Simulation summary

Crystal & Symmetry & System & Functional & ΔE_sub [eV] \\
\hline
NbRhNi2 & Pmmn & palladium substitutional on rhodium, 1 in 8 & GGA-PBEsol & 0.31 \\